Computed values

At the rev-vdW-DF2 level, the reaction Mo(N(CH3)2)4* + H* → Mo(N(CH3)2)3* + HN(CH3)2* on Mo(110) (remark: this method missed its lab check) shows an E_act vs. separately adsorbed reactants of 1.39 eV.
At the optB88-vdW//rev-vdW-DF2 level, the surface reaction CHCHC* + O* ⟶ CCHC* + OH* on the Ru(0001) slab (remark: the same calculation in rev-vdW-DF2 missed its lab check) shows an E_act vs. separately adsorbed reactants of 1.83 eV.